Calculated properties

## CoInMg2Zn2 (No. 12)
r2SCAN meta-GGA results
average of the 12 shortest interatomic distances from the In site: 2.838 angstrom